Calculated properties

| formula | symmetry | functional | remark | energy of mixing from LaCd4 and LaMg4 in the I4/mmm structure [meV/atom] |
|---|---|---|---|---|
| La2Mg3Cd5 | Amm2 | DFT (PBEsol) | doubtful: the cell and its end members may not have kept one structure | -30.59 |